Simulation summary

w-AlN, O–Zn defect pair (O_N–Zn_Al), charge +1, spin 1/2, about Cs symmetry, nucleus: N with 3 Al at 1.91 Å and 1 Zn at 2.13 Å, with the most spin by DD-PBE0 on HSE06 geometries -> isotropic hyperfine parameter A_iso of ¹⁴N 13.5 MHz, ¹⁴N anisotropic hyperfine constant b (A∥ = a + 2b) 25.5 MHz, CQ(¹⁴N) 5.03 MHz, spin density integrated over the atom's Voronoi cell 0.527 electrons
Si₂N₂O (space group Cmc2₁), Al–B defect pair (Al_Si–B_Si), charge +1, spin 3/2, about C1 symmetry, nucleus: N with 1 B at 1.66 Å and 2 Si at 1.81 to 1.82 Å, 2.58 Å from the atom with the most spin by DD-PBE0 on HSE06 geometries -> isotropic hyperfine parameter A_iso of ¹⁴N 11.8 MHz, ¹⁴N anisotropic hyperfine constant b (A∥ = a + 2b) 12.8 MHz, CQ(¹⁴N) 3.97 MHz, spin density integrated over the atom's Voronoi cell 0.827 electrons
BN (space group F4̄3m), Mg–H defect pair (Mg_B–Hᵢ), charge -1, spin 1/2, about C3v symmetry, nucleus: N with 4 B at 1.54 to 1.57 Å, 3.17 Å from the atom with the most spin, mean of 3 alike by r2SCAN on HSE06 geometries (remark: this charge is never the stable one; in a test radical the isotropic part was over 25% off the all-electron value) -> isotropic hyperfine parameter A_iso of ¹⁴N 6.28 MHz, ¹⁴N anisotropic hyperfine constant b (A∥ = a + 2b) 0.54 MHz
wurtzite GaN (space group P63mc), Be on Ga's site next to interstitial F, charge -1, spin 1/2, about Cs symmetry, nucleus: N with 4 Ga at 1.92 to 1.97 Å, 2.64 Å from the atom with the most spin by r2SCAN on HSE06 geometries (remark: in a test radical the isotropic part was over 25% off the all-electron value) -> isotropic hyperfine parameter A_iso of ¹⁴N 19.2 MHz, ¹⁴N anisotropic hyperfine constant b (A∥ = a + 2b) 4.34 MHz